Task: estimate the DD-PBE0 on HSE06 geometries result for a zinc-on-gallium antisite defect adjacent to a zinc-on-gallium antisite defect in IGZO (P2/m, no. 10) (Ga and Zn ordered in rows, charge 0, spin 1, about C2h symmetry, nucleus: In with 6 O at 2.15 to 2.21 Å, 4.62 Å from the atom with the most spin, mean of 4 alike).
Answer: quadrupole coupling eQVzz/h of ¹¹⁵In 156 MHz and net spin on the atom (in its Voronoi cell) 0.000 electrons